DFT results

Task: estimate the phonons alone in PBEsol, at 300 K result for As2 Te1 Y3 in P-3m1.
Answer: mean free path of electrons at 300 K 15.6 nm

Q: What does rev-vdW-DF2 give for Bi2Te2Se in P-3m1?
A: The density is 7.44 g/cm³ and the energy above competing phases is -5 meV/atom.
Measurements on Bi2Te2Se (kawazulite, R-3m) find a density of 8.08 g/cm³ (calculated from X-ray cell).

Task: estimate the DFT (r2SCAN) result for tellurium(VI) oxide in Fd-3m.
Answer: holes' distance to the next band at their edge 0.16 eV, least vertical distance from the electrons' band to the next, near its edge 4.85 eV, holes' least distance to the next band, among the states near their edge 0.00 eV, distance from the electrons' edge to the other spin's 0.00 eV and distance from the holes' edge to the other spin's 0.00 eV

Q: What does DFT (r2SCAN) give for Ba1 Cu2 Pt2 in I4/mmm?
A: The magnetic moment is 0.00 μB/atom.